Calculated properties

[r²SCAN] LaScGe (I4/mmm, #139), neutral Sc monovacancy, in the scandium-rich limit: defect formation energy = 1.4 eV